Crystal	Space group	System	Functional	Remark	Result	measured
GaAlNAs	Cm, No. 8	-	LAK	doubtful: it includes the strain energy of another functional's geometry	formation energy per atom -0.4 eV atom⁻¹	-
PtZrSe4	P2/m, No. 10	uniaxial strain ε = -1.5% along [100]	PBE+D3(BJ)	-	V/N 22 Å3/atom	-
Be5HgTe6	Cm, No. 8	-	HSE06@PBE	-	calculated electronic band gap 2.4 eV	-
W3MoS8	Imm2	-0.8% biaxial strain in the (010) plane	GFN1-xTB (tight binding)	doubtful	CBM effective mass 1.30 mₑ	-
MgBaPCl	P4/nmm, No. 129	-	DFT (PBEsol)	-	V/N 27 Å3/atom	-
AlGaIn2O6	P-6m2, No. 187	uniaxial strain ε = +2.4% along [0001]	optB88-vdW	-	CBM effective mass 0.23 mₑ	-
rocksalt SnTe	Fm-3m, No. 225	-3% (001) biaxial strain	DFT (PBE)	-	strain energy 23.82 meV per atom; direction-averaged in-plane stress σip (positive for tension) -4.286 GPa	-
GeBiSbTe4	R3m, No. 160	-1% (0001) biaxial strain	rev-vdW-DF2	doubtful: the gap is so narrow that the bands may be inverted	hole conductivity effective mass (directional harmonic mean) 0.636 mₑ	-
MoHfC	P3m1, No. 156	-	PET-OMAD-S (machine-learned potential)	-	softest optical mode frequency at q = 0 (negative if unstable) 130.6 cm-1	-
TiHfO4	P4/mmm, No. 123	-	HSE03	-	calculated electronic band gap 2.4 eV	TiHfO4 (orthorhombic, Pbcn): optical gap = 3.42 eV (film, annealed, indirect allowed transition, XPS Hf:Ti 0.38:0.62, optical absorption)
rock-salt HfN	Fm-3m	-	DFT (PBEsol)	-	elastic stiffness c44 126.9 GPa; ν_VRH 0.253; vL (polycrystal) 6.087 km s⁻¹; transverse acoustic velocity vT in polycrystalline form 3.498 km s⁻¹; Debye temperature from elastic constants 514.4 K	C44 = 150 GPa (rock salt), Poisson's ratio = 0.25 (cubic), Debye temperature = 291 K (NaCl type, 298 K, diffraction, X-ray Debye-Waller factors)
PbBi2ZnO6	R3, No. 146	-	DFT (PBEsol)	without LO-TO splitting	highest-frequency Γ mode without LO–TO splitting 534 cm-1	-